Calculated properties

crystal & symmetry & case & theory & near-Fermi-level density of states (DOS, window half-width ≈ 0.4 eV) [states/eV per atom] \\
\hline
Ta$_{2}$NbN$_{3}$ & P$\bar{6}$2c & Zr-on-Ta substitution (6-fold site), substitution level 1/12 & DFT (r2SCAN) & 0.092 \\